Compound; Space group; Theory; V/N [Å³ per atom]
MnFeP; P4/nmm; r2SCAN; 13